First-principles data

Task: estimate the r²SCAN result for cubic LiZnSb.
Answer: mass per unit volume 5.05 g/cm3, ΔE vs. competing phases 6 meV atom⁻¹ and atomisation energy per atom 2.31 eV atom⁻¹
When LiZnSb (GaGeLi type, P63mc) is measured, the density is 5.222 g/cm³.

Task: estimate the r2SCAN+rVV10 result for LuIrC (lutetium iridium carbide) in P4₂/mmc.
Answer: mass per unit volume 13.71 g/cm3, ΔE vs. competing phases 77 meV atom⁻¹, atomisation energy per atom 7.23 eV atom⁻¹ and Fermi-level density of states 0.28 per eV per atom

Task: estimate the PBEsol result for Na₂PdZnH₆ (sodium palladium zinc hydride) in Fm3̄m.
Answer: mass per unit volume 3.95 g/cm3 and Fermi-level density of states 0.11 per eV per atom

Task: estimate the r²SCAN result for tetragonal BiOI in P4/nmm.
Answer: mass per unit volume 7.57 g/cm3, ΔE vs. competing phases -26 meV atom⁻¹ and atomisation energy per atom 3.17 eV atom⁻¹
When it is measured, the density is 7.92 g/cm³.

Q: What does r²SCAN give for H2 P1 Si3 Th3 in P6̄2m?
A: The mass per unit volume is 7.79 g/cm3, the atomisation energy per atom is 5.15 eV atom⁻¹ and the Fermi-level density of states is 0.167 per eV per atom.

Q: What does r²SCAN give for CaAgAs (calcium silver arsenide) in P6̄2m?
A: The mass per unit volume is 5.77 g/cm3, the ΔE vs. competing phases is -43 meV atom⁻¹, the atomisation energy per atom is 3.51 eV atom⁻¹ and the Fermi-level density of states is 0.00 per eV per atom.

Task: estimate the r2SCAN+rVV10 result for huntite-type YSc₃(BO₃)₄.
Answer: mass per unit volume 3.56 g/cm3, ΔE vs. competing phases 23 meV atom⁻¹ and atomisation energy per atom 7.14 eV atom⁻¹

Task: estimate the r²SCAN result for Ba1 Cd1 O1 Te1 in Cmc2₁.
Answer: mass per unit volume 5.61 g/cm3, ΔE vs. competing phases 38 meV atom⁻¹ and atomisation energy per atom 3.76 eV atom⁻¹

Task: estimate the r2SCAN+rVV10 result for antiperovskite Na₃HSe.
Answer: mass per unit volume 2.76 g/cm3, ΔE vs. competing phases 15 meV atom⁻¹ and atomisation energy per atom 2.54 eV atom⁻¹

Task: estimate the r2SCAN+U result for wurtzite MnO.
Answer: mass per unit volume 4.43 g/cm3 and ΔE vs. competing phases -101 meV atom⁻¹
Experiment gives MnO (Fm-3m) a density of 5.39 g/cm³ (single crystal, 298 K).

Q: What does r²SCAN give for Ba2Ca2TlSb in P4mm?
A: The mass per unit volume is 4.85 g/cm3, the ΔE vs. competing phases is 1 meV atom⁻¹, the atomisation energy per atom is 2.93 eV atom⁻¹ and the Fermi-level density of states is 0.19 per eV per atom.

Q: What does r²SCAN give for ferroelectric LiNbO3 in R3c?
A: The mass per unit volume is 4.64 g/cm3, the ΔE vs. competing phases is -27 meV atom⁻¹ and the atomisation energy per atom is 6.10 eV atom⁻¹.
As measured, LiNbO3 (R3c) has a density of 4.644 g/cm³ (single crystal, congruent composition).

Task: estimate the r2SCAN+D4 result for H2 O4 S1 in C2/c.
Answer: mass per unit volume 2.20 g/cm3 and ΔE vs. competing phases -32 meV atom⁻¹

Task: estimate the LDA result for Hf₃Hg₂B₄ (hafnium mercury boride) in P3̄m1.
Answer: mass per unit volume 13.87 g/cm3 and Fermi-level density of states 0.17 per eV per atom

Task: estimate the r²SCAN result for ScNbO₄ (scandium niobium oxide) in C2.
Answer: mass per unit volume 4.24 g/cm3, ΔE vs. competing phases 42 meV atom⁻¹ and atomisation energy per atom 6.96 eV atom⁻¹

Q: What does r²SCAN give for KCaPd₂H₄ (potassium calcium palladium hydride) in P4/mmm?
A: The mass per unit volume is 4.64 g/cm3, the ΔE vs. competing phases is 16 meV atom⁻¹, the atomisation energy per atom is 3.03 eV atom⁻¹ and the Fermi-level density of states is 0.16 per eV per atom.

Task: estimate the r2SCAN+rVV10 result for CsInO (cesium indium oxide) in C2/m.
Answer: mass per unit volume 5.40 g/cm3, ΔE vs. competing phases 24 meV atom⁻¹ and atomisation energy per atom 3.38 eV atom⁻¹

Task: estimate the optB88-vdW result for intermetallic Na₄HgBi₂ in R3̄m.
Answer: mass per unit volume 4.74 g/cm3 and Fermi-level density of states 0.01 per eV per atom

Q: What does r²SCAN give for CaAu₂Ge₂ (calcium gold germanide) in I4/mmm?
A: The mass per unit volume is 9.41 g/cm3, the ΔE vs. competing phases is 39 meV atom⁻¹, the atomisation energy per atom is 3.79 eV atom⁻¹ and the Fermi-level density of states is 0.28 per eV per atom.
Measurements on it find a density of 9.58 g/cm³ (ThCr2Si2 type, X-ray density, X-ray diffraction).

Task: estimate the r²SCAN result for CsNi3AuS2 in R-3m.
Answer: mass per unit volume 5.77 g/cm3, atomisation energy per atom 3.93 eV atom⁻¹ and Fermi-level density of states 0.462 per eV per atom

Task: estimate the r²SCAN result for rutile NbO2 in P42/mnm.
Answer: mass per unit volume 5.87 g/cm3, ΔE vs. competing phases 51 meV atom⁻¹, atomisation energy per atom 6.78 eV atom⁻¹ and Fermi-level density of states 0.48 per eV per atom
In the lab, NbO2 (P42/mnm) shows a density of 5.9 g/cm³ (rutile type). In the lab, NbO2 (tetragonal, I41/a) shows a cohesive energy of 6.9272 eV per atom (0 K).

Q: What does r²SCAN give for intermetallic LiY₂Sn₆ in Cmmm?
A: The mass per unit volume is 6.64 g/cm3, the ΔE vs. competing phases is 43 meV atom⁻¹, the atomisation energy per atom is 3.72 eV atom⁻¹ and the Fermi-level density of states is 0.26 per eV per atom.

Q: What does r2SCAN+rVV10 give for Ba₂IrTaO₆ (barium iridium tantalum oxide) in Fm3̄m?
A: The mass per unit volume is 9.33 g/cm3, the ΔE vs. competing phases is 8 meV atom⁻¹ and the atomisation energy per atom is 6.49 eV atom⁻¹.

Q: What does r²SCAN give for AgBe₂Zn₂P₃ (silver beryllium zinc phosphide) in R3̄m?
A: The mass per unit volume is 4.46 g/cm3, the ΔE vs. competing phases is 113 meV atom⁻¹, the atomisation energy per atom is 3.11 eV atom⁻¹ and the Fermi-level density of states is 0.02 per eV per atom.

Task: estimate the r2SCAN+rVV10 result for LuSBr in Pmmn.
Answer: mass per unit volume 5.77 g/cm3, ΔE vs. competing phases -16 meV atom⁻¹ and atomisation energy per atom 5.28 eV atom⁻¹
As measured, it has a density of 5.67 g/cm³ (FeOCl type, X-ray density).

Q: What does r²SCAN give for intermetallic LaZn₂ in Imma?
A: The mass per unit volume is 6.75 g/cm3, the ΔE vs. competing phases is -47 meV atom⁻¹, the atomisation energy per atom is 2.69 eV atom⁻¹ and the Fermi-level density of states is 0.87 per eV per atom.

Q: What does r²SCAN give for intermetallic Mg₂RhPd in Fm3̄m?
A: The mass per unit volume is 7.10 g/cm3, the ΔE vs. competing phases is -5 meV atom⁻¹, the atomisation energy per atom is 3.87 eV atom⁻¹ and the Fermi-level density of states is 0.25 per eV per atom.

Q: What does r²SCAN give for Zn4N2Te in R3?
A: The mass per unit volume is 4.70 g/cm3 and the atomisation energy per atom is 2.67 eV atom⁻¹.

Q: What does r2SCAN+D4 give for SbSI in P3m1?
A: The mass per unit volume is 4.97 g/cm3.
When SbSI (phase not stated) is measured, the density is 5.23 g/cm³.

Q: What does r²SCAN give for SrMg₅As₄ (strontium magnesium arsenide) in P3̄m1?
A: The mass per unit volume is 3.66 g/cm3, the ΔE vs. competing phases is 21 meV atom⁻¹ and the atomisation energy per atom is 3.14 eV atom⁻¹.

Task: estimate the r²SCAN result for Nb₃B₅ (niobium boride) in P6̄2m.
Answer: mass per unit volume 6.81 g/cm3, ΔE vs. competing phases 49 meV atom⁻¹, atomisation energy per atom 7.03 eV atom⁻¹ and Fermi-level density of states 0.15 per eV per atom

Task: estimate the r2SCAN+U result for Na₂NiF₅ (sodium nickel fluoride) in P4/m.
Answer: mass per unit volume 2.99 g/cm3 and ΔE vs. competing phases 81 meV atom⁻¹